First-principles data

ωB97M-V without VV10//ωB97X-D3(BJ) run on gaseous SiH2Ph, name: dihydrido(phenyl)silicon finished: dipole moment = 1.02 D
ωB97M-V without VV10//ωB97X-D3(BJ) run on gaseous WOI2, name: diiodooxotungsten finished: dipole moment = 1.02 D
PBE0-D3(BJ) run on gaseous SiCl3(NHEt) finished: dipole moment = 2.70 D, HOMO energy = -7.61 eV, calculated HOMO-LUMO gap = 7.20 eV, zero-point energy = 233.4 kJ/mol, standard entropy at 298 K = 420 J/(mol K), harmonic wavenumber of the strongest infrared band = 586 cm-1
scalar-relativistic r²SCAN run on pair of neutral He and Sb atoms in vacuum, most stable electronic state found, plus sign indicates excess positive charge on the Sb side finished: dipole moment (0.35 Å apart) = -0.31 D, dipole moment (0.4 Å apart) = -0.37 D, dipole moment (0.45 Å apart) = -0.49 D, dipole moment (0.5 Å apart) = -0.70 D, dipole moment (0.6 Å apart) = -1.32 D, dipole moment (0.7 Å apart) = -1.80 D
scalar-relativistic r²SCAN run on an isolated pair of neutral Cl and Ag atoms, lowest electronic state found, positive if the Ag end is positive finished: dipole moment (2 Å apart) = 4.48 D
scalar-relativistic r²SCAN run on pair of neutral Ga and Pd atoms in vacuum, most stable electronic state found, plus sign indicates excess positive charge on the Pd side finished: dipole moment (0.7 Å apart) = -1.89 D, dipole moment (0.8 Å apart) = -1.75 D, dipole moment (0.9 Å apart) = -0.46 D, dipole moment (1 Å apart) = 0.17 D, dipole moment (1.1 Å apart) = -1.77 D, dipole moment (1.2 Å apart) = -1.39 D
ωB97X-D3(BJ) run on gaseous Co(tmeda)Cl, tmeda: tetramethylethylenediamine finished: dipole moment = 9.25 D
PBE0-D3(BJ) run on gaseous GeMe3 finished: dipole moment = 0.63 D, HOMO energy = -5.24 eV, calculated HOMO-LUMO gap = 3.33 eV, zero-point energy = 285.1 kJ/mol, standard entropy at 298 K = 354 J/(mol K), harmonic wavenumber of the strongest infrared band = 840 cm-1
scalar-relativistic r²SCAN run on pair of neutral He and Cs atoms in vacuum, most stable electronic state found, plus sign indicates excess positive charge on the Cs side finished: dipole moment (2.4 Å apart) = -1.51 D, dipole moment (2.6 Å apart) = -1.65 D, dipole moment (2.8 Å apart) = -1.67 D, dipole moment (3 Å apart) = -1.61 D, dipole moment (3.25 Å apart) = -1.48 D, dipole moment (3.5 Å apart) = -1.30 D
scalar-relativistic r²SCAN run on pair of neutral Ge and Lu atoms in vacuum, most stable electronic state found, plus sign indicates excess positive charge on the Lu side finished: dipole moment (1.4 Å apart) = 2.25 D, dipole moment (1.5 Å apart) = 2.20 D, dipole moment (1.6 Å apart) = 2.24 D, dipole moment (1.8 Å apart) = 2.97 D, dipole moment (2 Å apart) = 4.15 D, dipole moment (2.2 Å apart) = 3.32 D
ωB97M-V without VV10//ωB97X-D3(BJ) run on gaseous SiBr3, name: tribromosilyl radical finished: dipole moment = 0.50 D
PBE0-D3(BJ) run on gaseous BiH2(SH) finished: dipole moment = 2.44 D, HOMO energy = -7.11 eV, calculated HOMO-LUMO gap = 5.64 eV, zero-point energy = 56.2 kJ/mol, standard entropy at 298 K = 304 J/(mol K), harmonic wavenumber of the strongest infrared band = 1824 cm-1
ωB97M-V without VV10//ωB97X-D3(BJ) run on gaseous TaCl4(NSi2H6), name: tetrachloro(disilylamido)tantalum finished: dipole moment = 2.72 D
ωB97M-V without VV10//ωB97X-D3(BJ) run on gaseous RhF6, name: rhodium hexafluoride finished: dipole moment = 0.00 D
ωB97M-V without VV10//ωB97X-D3(BJ) run on gaseous Ge(NH2)3, name: triamidogermanium finished: dipole moment = 1.64 D
ωB97M-V without VV10//ωB97X-D3(BJ) run on gaseous SiH2F(NsBu2), name: (di-sec-butylamino)fluorosilane finished: dipole moment = 2.23 D
PBE0-D3(BJ) run on gaseous Ga(OtBu) finished: dipole moment = 0.65 D, HOMO energy = -7.05 eV, calculated HOMO-LUMO gap = 6.07 eV, zero-point energy = 327.2 kJ/mol, standard entropy at 298 K = 375 J/(mol K), harmonic wavenumber of the strongest infrared band = 1042 cm-1
ωB97M-V without VV10//ωB97X-D3(BJ) run on gaseous InClI2, name: chlorodiiodoindium finished: dipole moment = 1.14 D
scalar-relativistic r²SCAN run on an isolated pair of neutral Sc and Mo atoms, lowest electronic state found, positive if the Mo end is positive finished: dipole moment (0.25 Å apart) = 2.00 D, dipole moment (0.3 Å apart) = 1.47 D, dipole moment (0.35 Å apart) = -0.74 D, dipole moment (0.4 Å apart) = -1.88 D, dipole moment (0.45 Å apart) = -1.73 D, dipole moment (0.5 Å apart) = -2.38 D
scalar-relativistic r²SCAN run on pair of neutral Ne and Hf atoms in vacuum, most stable electronic state found, plus sign indicates excess positive charge on the Hf side finished: dipole moment (3.25 Å apart) = -0.47 D
scalar-relativistic r²SCAN run on pair of neutral F and As atoms in vacuum, most stable electronic state found, plus sign indicates excess positive charge on the As side finished: dipole moment (0.15 Å apart) = -6.12 D, dipole moment (0.2 Å apart) = -5.54 D, dipole moment (0.25 Å apart) = -3.08 D, dipole moment (0.3 Å apart) = -2.39 D, dipole moment (0.35 Å apart) = -1.31 D, dipole moment (0.4 Å apart) = -0.06 D
ωB97M-V without VV10//ωB97X-D3(BJ) run on gaseous PEt2, name: diethylphosphorus finished: dipole moment = 1.48 D
PBE0-D3(BJ) run on gaseous [InCl2(SH)]2 finished: dipole moment = 0.06 D, HOMO energy = -9.04 eV, calculated HOMO-LUMO gap = 6.47 eV, zero-point energy = 65.3 kJ/mol, standard entropy at 298 K = 519 J/(mol K), harmonic wavenumber of the strongest infrared band = 389 cm-1
ωB97X-D3(BJ) run on gaseous Co(NH2)2(CO)3 finished: dipole moment = 2.41 D
PBE0-D3(BJ) run on gaseous Mg(NHMe)2 finished: dipole moment = 0.47 D, HOMO energy = -5.69 eV, calculated HOMO-LUMO gap = 4.79 eV, zero-point energy = 278.5 kJ/mol, standard entropy at 298 K = 373 J/(mol K), harmonic wavenumber of the strongest infrared band = 2969 cm-1
scalar-relativistic r²SCAN run on pair of neutral Ba and Pb atoms in vacuum, most stable electronic state found, plus sign indicates excess positive charge on the Pb side finished: dipole moment (0.4 Å apart) = -4.62 D, dipole moment (0.45 Å apart) = -5.40 D, dipole moment (0.5 Å apart) = -4.42 D, dipole moment (0.6 Å apart) = -1.67 D, dipole moment (0.7 Å apart) = -0.34 D, dipole moment (0.8 Å apart) = 0.89 D
PBE0-D3(BJ) run on gaseous GaMe2(tBu) finished: dipole moment = 0.15 D, HOMO energy = -6.54 eV, calculated HOMO-LUMO gap = 5.94 eV, zero-point energy = 502.2 kJ/mol, standard entropy at 298 K = 460 J/(mol K), harmonic wavenumber of the strongest infrared band = 2997 cm-1
scalar-relativistic r²SCAN run on an isolated pair of neutral Co and Tl atoms, lowest electronic state found, positive if the Tl end is positive finished: dipole moment (0.35 Å apart) = -3.75 D, dipole moment (0.4 Å apart) = -1.59 D, dipole moment (0.45 Å apart) = 1.22 D, dipole moment (0.5 Å apart) = 2.54 D, dipole moment (0.6 Å apart) = 3.35 D, dipole moment (0.7 Å apart) = 3.72 D
PBE0-D3(BJ) run on gaseous GeMe(NMe2)3 finished: dipole moment = 0.78 D, HOMO energy = -5.66 eV, calculated HOMO-LUMO gap = 5.39 eV, zero-point energy = 744.3 kJ/mol, standard entropy at 298 K = 540 J/(mol K), harmonic wavenumber of the strongest infrared band = 2952 cm-1
PBE0-D3(BJ) run on gaseous MoF4 finished: dipole moment = 0.01 D, HOMO energy = -7.46 eV, calculated HOMO-LUMO gap = 4.89 eV, zero-point energy = 19.9 kJ/mol, standard entropy at 298 K = 343 J/(mol K)
scalar-relativistic r²SCAN run on pair of neutral Ag and Sn atoms in vacuum, most stable electronic state found, plus sign indicates excess positive charge on the Sn side finished: dipole moment (1.4 Å apart) = 0.22 D, dipole moment (1.5 Å apart) = -0.13 D, dipole moment (1.6 Å apart) = -0.47 D, dipole moment (1.8 Å apart) = -0.41 D, dipole moment (2 Å apart) = -0.67 D, dipole moment (2.2 Å apart) = -0.76 D
ωB97X-D3(BJ) run on gaseous RhH(CH3)Cl(CO) finished: dipole moment = 3.59 D